Simulation summary

| Compound | Space group | Theory | Mean Bader basin volume (V) [Å³] | Mean Bader basin volume (Ru) [Å³] | Mean Bader basin volume (Rh) [Å³] | Mean Bader basin volume (Pt) [Å³] |
|---|---|---|---|---|---|---|
| VRuRhPt | Pmmm | r²SCAN | 9.0 | 14.5 | 14.5 | 16.9 |